r²SCAN+rVV10 gives the etch step (*O)3SiCl + H2O(g) → (*O)2SiCl(OH) + *OH (H2O breaking the Si-O back bond) on α-cristobalite SiO2(101) with a surface chlorine density of 4.9 nm⁻² (1.63 nm² cell) a zero-point vibrational energy (ZPVE) correction to the barrier height from the adsorbed state of -0.05 eV, a ΔE_ZPE of the transition state vs. separated reactants of 0.00 eV, a zero-point vibrational energy (ZPVE) correction to the pre-reaction adsorption energy of 0.05 eV and a change in zero-point energy from the separated reactants to the product of 0.09 eV.